With HSE06 on r2SCAN+rVV10 geometries, we obtain for a free-standing (001) slab of tetragonal (P42/nmc) ZrO2 with 6 cation layers (top and bottom surfaces each with 2 NH3 added per 26 Å², Miller indices of the 3.6 × 3.6 × 5.2 Å cell) (remark: not checked against measurements; it may have no barrier to the lower form; sensitive to the arrangement of H; only metastable) a magnitude of the difference between its faces' vacuum levels of 0.00 eV and a change in ionisation energy from the bare film (from the bulk band edge, mean of both faces) of -3.70 eV.
With r2SCAN on r2SCAN+rVV10 geometries, we obtain for a free-standing (100) film of 6 cation layers cut from monoclinic (P21/c) Hf0.5Zr0.5O2 (Hf and Zr in alternate planes, with 2 HCl taken up on each face per 27 Å² cell) (remark: not checked against measurements; sensitive to the arrangement of H) a magnitude of the difference between its faces' vacuum levels of 0.00 eV.
With r2SCAN+rVV10, we obtain for a free-standing (110) slab of tetragonal (P42/nmc) HfO2 with 6 cation layers (top and bottom surfaces each with 4 H2O added per 26 Å², Miller indices of the 3.6 × 3.6 × 5.2 Å cell) (remark: not checked against measurements; some molecules are loosely bound and turn easily; sensitive to the arrangement of H) a magnitude of the difference between its faces' vacuum levels of 0.01 eV.